Cs2GeS4 (C2/m), at 300 K / r2SCAN+rVV10 / single-grain lattice thermal conductivity κ$_{l}$ (a axis, 100 nm grain): 0.59 W/mK / b-axis lattice thermal conductivity of a single 100 nm grain: 0.64 W/mK / κ$_{L}$ along c in a single 100 nm grain: 0.48 W/mK
βII-lithium iron orthosilicate, at T = 600 K / r2SCAN+U / single-grain lattice thermal conductivity κ$_{l}$ (a axis, 100 nm grain): 5.0 W/mK / b-axis lattice thermal conductivity of a single 100 nm grain: 2.5 W/mK / κ$_{L}$ along c in a single 100 nm grain: 3.0 W/mK
ZnCaAsF (P4/nmm, tetragonal), at T = 300 K / r2SCAN / single-grain lattice thermal conductivity κ$_{l}$ (a axis, 100 nm grain): 3.5 W/mK / b-axis lattice thermal conductivity of a single 100 nm grain: 3.5 W/mK / κ$_{L}$ along c in a single 100 nm grain: 1.3 W/mK
MgMnP4O12 (C2/c), at 300 K / r2SCAN+U / single-grain lattice thermal conductivity κ$_{l}$ (a axis, 100 nm grain): 1.4 W/mK / b-axis lattice thermal conductivity of a single 100 nm grain: 1.7 W/mK / κ$_{L}$ along c in a single 100 nm grain: 1.4 W/mK
LaY7O12 (I212121), at 300 K / r2SCAN / single-grain lattice thermal conductivity κ$_{l}$ (a axis, 100 nm grain): 4.5 W/mK / b-axis lattice thermal conductivity of a single 100 nm grain: 4.1 W/mK / κ$_{L}$ along c in a single 100 nm grain: 4.3 W/mK
beryllium phosphorus nitride (BeP$_{2}$N$_{4}$) (R-3, rhombohedral), at T = 300 K / r2SCAN / single-grain lattice thermal conductivity κ$_{l}$ (a axis, 100 nm grain): 20 W/mK / b-axis lattice thermal conductivity of a single 100 nm grain: 20 W/mK / κ$_{L}$ along c in a single 100 nm grain: 38 W/mK
AlAgGeSe$_{4}$ (I-4, tetragonal), at T = 600 K / r2SCAN+rVV10 / single-grain lattice thermal conductivity κ$_{l}$ (a axis, 100 nm grain): 0.77 W/mK / b-axis lattice thermal conductivity of a single 100 nm grain: 0.77 W/mK / κ$_{L}$ along c in a single 100 nm grain: 0.80 W/mK
α-diterbium trisulfide, at T = 300 K / r2SCAN / single-grain lattice thermal conductivity κ$_{l}$ (a axis, 100 nm grain): 2.1 W/mK / b-axis lattice thermal conductivity of a single 100 nm grain: 3.3 W/mK / κ$_{L}$ along c in a single 100 nm grain: 2.0 W/mK